formula, space group, system, functional, remark, result
amorphous-phase InGaZnO₄, -, "O atom (bonded to 3 In and 1 Ga; to 2 In and 1 Ga without the defect; 3.85 Å from the defect) at interstitial H (charge +1; as a hydroxyl; nearest metals In at 2.4 Å, In at 2.7 Å, Zn at 2.8 Å, Ga at 2.8 Å and In at 2.9 Å)", r²SCAN, "not checked against measurements; a learned potential made the glass; without the cell's charged background, about 0.2 eV higher per unit of positive charge; with the core hole its sign may differ", initial-state O 1s binding-energy shift (relative to its element's mean in the defect-free film) -0.03 eV; initial-state O 1s binding-energy shift (relative to the same atom without the defect) 0.14 eV
Mo₂SbS₂, P2₁/m, "after r2SCAN structural relaxation, unit cell with b < a < c", HSE06 + Boltzmann transport with a constant mean free path, not checked against measurements, "transverse orbital magnetoresistance Δρ/ρ (averaged over three axes, with field times mean free path at 100 T nm) 0.66 %; transverse orbital magnetoresistance Δρ/ρ (averaged over three axes, with field times mean free path at 1000 T nm) 30 %; longitudinal orbital magnetoresistance Δρ/ρ (averaged over three axes, with field times mean free path at 100 T nm) 0.39 %; longitudinal orbital magnetoresistance Δρ/ρ (averaged over three axes, with field times mean free path at 1000 T nm) 14 %"
bare Mo(110), -, "reaction Mo(MeCp)(CO)2(NO) → O* + C8H7MoNO2* (Mo(MeCp)(CO)2(NO) = dicarbonyl(methylcyclopentadienyl)(nitrosyl)molybdenum) at a full inhibitor layer of butanethiol (bound by BuSH → C4H9S* + ½ H2; 5.9 per nm²), less one molecule per cell,, 1.54 nm² cell", r2SCAN+rVV10, "the inhibitors move aside, over an unknown barrier", reacting N-O distance at the transition state 1.67 Å; reacting N-Mo distance at the transition state 3.18 Å; reacting O-Mo distance at the transition state 3.29 Å
"monoclinic HfO₂(010) slab contacted on both sides by TiN(001), with a surplus of 3.7 O atoms nm⁻²", -, O atom (bonded to 1 Nb at 1.80 Å and 1 Ti at 1.97 Å with an angle of 122°; bonded to the added Nb; 1.9 Å into the monoclinic HfO2(010) from the electrode's outer plane) at Nb on Hf's site (2.9 Å into the monoclinic HfO2(010) from the electrode's outer plane) in a stack, PBEsol ΔSCF on r2SCAN geometries, atoms' shifts narrowly missed their lab check; one small model of the interface, core-level O 1s binding-energy shift (relative to the same atom without the defect) 0.45 eV; initial-state part of the O 1s shift (relative to the same atom without the defect) 0.56 eV; final-state (screening) part of the O 1s shift (relative to the same atom without the defect) -0.11 eV
Si(100)-(2×1) surface with every surface dimer terminated by one Cl per atom, -, "etch step (*Ge)SiCl3 + Cl2(g) → *GeCl + SiCl4(g) (Cl2 breaking the last Si-Ge back bond; once the site has reacted with 2 Cl2; Ge in place of two of the site's Si neighbours), surface area of 1.18 nm² per cell", RPBE//r2SCAN+rVV10, not checked against measurements; includes the strain of a crowded layer, reaction energy (from the separated reactants to the separated products) -4.79 eV
ligand-exchange intermediate for ScCl₃(g) + AlI₃(g) → ScCl₂I(g) + AlClI₂(g), -, "singlet, both breaking and forming bonds present", PW6B95-D3(BJ)//ωB97X-D3(BJ), not checked against measurements, enthalpy at 298 K relative to the separated reactants -152.5 kJ/mol
amorphous SiO2 with 4.1 F per nm², -, "ligand transfer F* + AlCl(CH3)2 → CH3* + AlFCl(CH3), which hands CH3 to a top Si atom (originally bonded to 3 O and 1 F), 1.45 nm² cell", transition-state theory on HSE06-D3(BJ)//r2SCAN+rVV10, r2SCAN+rVV10 missed its lab check on barriers; a higher saddle may lie on the way; one patch of a glass that a learned potential made, "log10 of the rate of crossing the barrier in s⁻¹ (from the gas at 1 Torr, per free site, 150 °C) -7.4; log10 of the rate of crossing the barrier in s⁻¹ (from the gas at 1 Torr, per free site, 250 °C) -6.1; log10 of the rate of crossing the barrier in s⁻¹ (from the gas at 1 Torr, per free site, 350 °C) -5.2; log10 of the rate constant of crossing the barrier in s⁻¹ (from the adsorbed state, 150 °C) -4.4; log10 of the rate constant of crossing the barrier in s⁻¹ (from the adsorbed state, 250 °C) -1.5; log10 of the rate constant of crossing the barrier in s⁻¹ (from the adsorbed state, 350 °C) 0.5"
aluminum arsenide (AlAs), F4̄3m, "interstitial He at the antiphase boundary on (110), after in-plane rigid-body translation from the ideal configuration, in the 0 charge state", r²SCAN, -, distance from He to its nearest atom (on the lowest site in the fault) 2.453 Å; distance from He to its nearest atom (far from the fault) 2.506 Å; relaxation volume (far from the fault) 3.9 Å³